First-principles data

Q: What does r²SCAN+rVV10 give for RbBiHgSe3 (Cmcm)?
A: The cell volume per atom is 30.1 Å³/atom.

Task: estimate the DFT (r2SCAN) result for Rb2KYF6 (R-3).
Answer: E_form -3.57 eV/atom

Task: estimate the PBEsol, quasi-harmonic to first order result for YCdTlPb (No. 47).
Answer: PBEsol coefficient of linear thermal expansion (CLTE) at room temperature, averaged over the three axes 19.3 ppm/K, Grüneisen γ (PBEsol, 300 K) 2.03, PBEsol thermal pressure coefficient at room temperature 3.35 MPa/K, (1/a)(da/dT) at room temperature from PBEsol 13.3 ppm/K, PBEsol thermal expansion coefficient of lattice parameter b at room temperature 25.6 ppm/K and c-axis coefficient of thermal expansion α_c at room temperature calculated with PBEsol 19.2 ppm/K

Task: estimate the DFT (r2SCAN) result for Rb2LiAlF6 (No. 164).
Answer: density ρ 3.63 g/cm³, energy relative to competing phases 24 meV per atom and cohesive energy (E_coh) 4.64 eV/atom